First-principles data

Formula & Symmetry & Theory & Shear modulus [GPa] & E [GPa] \\
\hline
Pa3Tc2RhSn3 & C2/m & r2SCAN meta-GGA & 37 & 98 \\
monoclinic SbS$_2$ & C2/m & r2SCAN+rVV10 & 17 & 42 \\